First-principles data

NbSiSe (space group P4/nmm), 2D sheet, 3L / rVV10 / electronic DOS in a window of about ±0.2 eV centered on the Fermi energy 0.450 states/eV per atom